{"formula": "Ag1 Ca2 Ga3 Pt4", "sg": "P4̄m2", "xc": "r2SCAN-L", "DOS near EF (about ±0.4 eV) [states/eV per atom]": 0.363}